* H/Ge(110), reaction GeCl2(g) + H* → GeHCl2* (insertion in a surface bond) at a surface Ge atom, 1.36 nm² cell: RPBE//r²SCAN+rVV10 (remark: not checked against measurements) surface reaction barrier from the adsorbed reactant, E_act 1.34 eV, transition-state energy relative to the separated reactants 1.34 eV, activation energy of the reverse reaction 1.52 eV
* amorphous SiO2 with a methylated surface, used as a model of SiOCH, having 2.8 Si-CH3 and 1.4 OH per square nanometer, reaction Ru(PhEt)(Et-chd) → Ru(PhEt)* + Et-chd (Ru(PhEt)(Et-chd) = (1-ethyl-1,4-cyclohexadiene)(ethylbenzene)ruthenium), 1.45 nm² cell: rev-vdW-DF2//r²SCAN+rVV10 (remark: r2SCAN+rVV10 missed its lab check on barriers; a lower path may exist; from a constrained structure, not a true saddle; one patch of a glass that a learned potential made; the slab may have a lower form) ETS − EIS, with the adsorbed state as initial state (IS) 1.90 eV, transition-state energy relative to the separated reactants 1.12 eV